First-principles data

Ru (ruthenium metal) [No. 225], uniaxial tension along [100] superimposed on a constant hydrostatic pressure of 8 GPa, other stress components relaxed, stress and strain relative to the hydrostatic state
functional: r2SCAN
length of the most stretched Ru–Ru bond at 0% tensile strain: 2.656 Å
length of the most stretched Ru–Ru bond at 1% tensile strain: 2.665 Å
length of the most stretched Ru–Ru bond at 2.5% tensile strain: 2.679 Å
length of the most stretched Ru–Ru bond at 5% tensile strain: 2.704 Å
length of the most stretched Ru–Ru bond at 7.5% tensile strain: 2.730 Å